Computed values

[optB88-vdW//rev-vdW-DF2] cyclo[CH2CH2CH2CH2CH2]_ads → cyclo[CH2CH2CH2CH2CH]_ads + H_ads at the iridium (111) surface (remark: not checked against measurements): ΔE of reaction with adsorbates at infinite separation = -0.07 eV
[optB88-vdW//rev-vdW-DF2] Al(CH3)3(a) + RuF5(a) → Al(CH3)3F(a) + RuF4(a) on a Ru(0001) surface (remark: this method puts whole depositions too far uphill; a bond is so stretched that an adsorbate may be little more than its pieces; a pose with a barely broken bond is lower): ΔE of reaction with adsorbates at infinite separation = -1.84 eV
[rev-vdW-DF2] SiF2(CH3)2(a) → SiF2CH3(a) + CH3(a) on the tungsten (110) surface (remark: not checked against measurements): ΔE of reaction with adsorbates at infinite separation = -1.09 eV
[r2SCAN+rVV10//rev-vdW-DF2] surface reaction SiHF2_ads → SiHF_ads + F_ads on tetragonal MoSi2(110) terminated by both Mo and Si atoms (remark: not checked against measurements): ΔE of reaction with adsorbates at infinite separation = 0.35 eV